formula	symmetry	method	remark	energy of mixing from AlP and GaP in the F-43m structure [meV/atom]
AlGa3P4	P-43m	PET-OMAD-S+D3(BJ) (machine-learned potential)	-	3.028
cubic Al3GaP4	P-43m	revPBE	doubtful: it includes the strain energy of another functional's geometry	1.099